Calculated properties

Formula, Space group, Case, Functional, Remark, Result
amorphous In-Ga-Zn oxide (In:Ga:Zn = 2:1:3), -, "In atom (bonded to 6 O at 2.08 to 2.48 Å), defect-free, quenched sample 6", HSE06 on r2SCAN geometries, "such values missed their lab check, which had only other elements; a learned potential made the glass", quadrupole coupling constant C_Q of ¹¹⁵In -217 MHz
antipolar orthorhombic Pbca HfO2 with 1.56% uncompensated O vacancies on the O sites, -, "clamped to the polar phase's (001) plane at 0% biaxial strain, in its own lowest orientation, Hf32O63 cell", GGA-PBEsol, not checked against measurements, shortest pseudocubic lattice parameter 4.993 Å; median of the three pseudocubic lattice parameters 5.017 Å; longest pseudocubic lattice constant 5.227 Å
adsorbate-free Co(0001), -, "Cl atom (bonded to 3 Co of the surface) of the adsorbed product of the step MoO2Cl2 → MoO2Cl* + Cl*, coverage 1.19 per nm²", PBEsol ΔSCF on r2SCAN+rVV10 geometries, "its lab check passed, but had no case like this; the product may have lower forms", BE(Cl 2p3/2) relative to the Fermi edge with single-line experimental calibration 198.70 eV
wurtzite ZnO, P63mc, "Ag on Zn's site next to N on O's site, charge -1, spin 1/2, about C3v symmetry, nucleus: Ag with 1 N at 2.14 Å and 3 O at 2.25 to 2.26 Å, part of the defect, 2.14 Å from the atom with the most spin", HSE06, -, ∫(ρ↑ − ρ↓) dV over the atom's Voronoi cell 0.237 electrons; integrated s spin density inside the atomic PAW sphere 0.004 electrons; p-projected spin magnetization within the atom's PAW sphere 0.015 electrons; d-orbital spin population in the atom's PAW sphere 0.175 electrons; atomic f spin population ρ_f (PAW sphere) 0.001 electrons
solid Ca(C9H18N)2(tmeda) (C9H18N has SMILES CC1(C)CCCC(C)(C)[N-]1), -, "molecular crystal, space group C2/c, 2 formula units per primitive cell", r2SCAN+rVV10//rev-vdW-DF2, the same calculation in rev-vdW-DF2 missed its lab check on differences between like compounds, "ΔE_sub (static, no vibrations) 161.0 kJ/mol; latent heat of sublimation at 298 K, estimated by subtracting 2RT from the static energy 156.0 kJ/mol"
amorphous indium gallium zinc oxide with an atomic ratio of In:Ga:Zn = 5:1:3, -, "O atom (bonded to 2 In and 1 Ga; 3.22 Å from the defect) at an O vacancy holding one H (charge +1; as H on metal; the missing O was bonded to 4 In; nearest metals In at 2.0 Å, In at 2.0 Å, In at 2.3 Å, In at 3.6 Å and In at 3.6 Å)", r²SCAN, "not checked against measurements; a learned potential made the glass; without the cell's charged background, about 0.2 eV higher per unit of positive charge; with the core hole its sign may differ", "initial-state O 1s binding energy relative to the average for oxygen in the defect-free film 0.06 eV; O 1s binding energy shift in the initial-state approximation, relative to the same atom without the defect -0.06 eV"
SiO2 on Si0.5Ge0.5(001) pseudomorphic to Si, -, Si atom (bonded to 3 O at 1.62 to 1.65 Å and 1 Si at 2.56 Å; 1.3 Å from the defect's centre; 1.7 Å into the amorphous SiO2 from the interface) at an O vacancy (charge 0; 2.2 Å into the amorphous SiO2 from the interface) in a stack, HSE06 ΔSCF, atoms' shifts narrowly missed their lab check; one small model of the interface; the alloy is an ordered stand-in; the frozen core made Si's shifts 12% too large in test molecules, Si 2p core-level shift relative to the same atom in the defect-free structure -0.54 eV
gaseous Co(CO)(NO)(CNMe), -, name: carbonyl(methyl isocyanide)(nitrosyl)cobalt, binary-encounter-Bethe (BEB) theory on Hartree-Fock orbitals with an ωB97M-V threshold, not checked against measurements; its ionization threshold is unsure; spin-contaminated, electron-impact total ionization cross section (TICS) at 8 eV 0.201 Å²; electron-impact total ionization cross section (TICS) at 10 eV 0.552 Å²; electron-impact total ionization cross section (TICS) at 12 eV 1.02 Å²; electron-impact total ionization cross section (TICS) at 15 eV 1.80 Å²; electron-impact total ionization cross section (TICS) at 20 eV 3.85 Å²; electron-impact total ionization cross section (TICS) at 30 eV 7.93 Å²
amorphous indium gallium zinc oxide with an atomic ratio of In:Ga:Zn = 1:2:1, -, "O atom (bonded to 1 In and 2 Ga; 3.45 Å from the defect) at an O vacancy holding one H (charge +1; as H on metal; the missing O was bonded to 1 In, 1 Ga and 1 Zn; nearest metals Zn at 2.0 Å, Ga at 2.0 Å, In at 2.9 Å, Ga at 3.1 Å and Ga at 3.2 Å)", HSE06 on r2SCAN geometries, such values missed their lab check; a learned potential made the glass, ¹⁷O QCC (C_Q) 5.29 MHz
"O3 adsorbed on GaN(0001), with H on three in four of the top Ga atoms", -, "coverage 0.95 per nm², intact", r2SCAN+rVV10, "the gap nearly closes, so it's sensitive to the cell and method; the slab has an unscreened polarization field; at best metastable, as a reacted form is lower in r2SCAN+rVV10; a bond of the surface opens", "Q_Bader(adsorbate), net -0.74 e; E_vac(after adsorption) − E_vac(before adsorption) 0.29 eV; absolute Hirshfeld spin moment of the adsorbate 0.89 μB"
gas-phase dissociation CoCp(C2Me2)(CO) → CoCp(C2Me2) + CO, -, C2Me2: 2-butyne, B2GP-PLYP-D3(BJ)//ωB97X-D3(BJ), not checked against measurements; the double hybrid and the other functionals disagree; a ground state's spin is unsure; spin-contaminated, BDE(0 K) 2.35 eV
the reaction CH3NC(CH)N* → CH3NCCH* + N* on Al/Cu-terminated θ-CuAl2(101), -, -, rev-vdW-DF2, the surface itself rearranges, "TS C···N distance (bond cleavage) 2.15 Å; ν‡ (magnitude of the imaginary frequency, fixed slab) 311 cm-1; transition-state net Bader charge of the adsorbate -3.31 e; zero-point energy contribution to the forward activation barrier -0.10 eV"